Formula	Symmetry	Functional	Energy of formation [eV/atom]
K2NaSb	Cmcm	r2SCAN+rVV10	-0.5
BaNa2S2	P-3m1, trigonal	r2SCAN+rVV10	-1.7
CdMg2O3	P-3m1, trigonal	HSE	-2.2
Co3Fe	P-6m2, hexagonal	r²SCAN	0.1
HfNi2Si	Pnma, orthorhombic	r²SCAN	-0.8
H3OI	R3m, rhombohedral	r2SCAN+rVV10	-0.7
Mo3K2O10	C2/c, monoclinic	r2SCAN+U	-2.1
MgLi6I8	Fm-3m, cubic	r²SCAN	-1.3